Computed values

formula & space group & functional & remark & result \\
\hline
Sc3Pd2Si4 & C2/m & r2SCAN & metallic, and in good metals electrons carry most of the heat & Pugh's ratio B/G 2.10; longitudinal acoustic velocity 6.36 km/s; shear wave velocity 3.43 km/s; average speed of sound 3.83 km/s; Debye temperature θ_D 446 K; minimum phonon thermal conductivity 1.1 W/(m·K) \\
Mn4Co8Ge3Si & R-3m & r2SCAN & - & product of resistivity and electron mean free path along the least favourable axis 16.5 ×10⁻¹⁶ Ω m²; transport spin polarization P_t 99 % \\